DFT results

r²SCAN predicts that K2Pt(NO2)3Cl3 (#11) has an avg. Bader charge (K) of 0.90 e, an avg. Bader charge (Pt) of 1.14 e, an avg. Bader charge (N) of 0.53 e, an avg. Bader charge (Cl) of -0.53 e and an avg. Bader charge (O) of -0.49 e.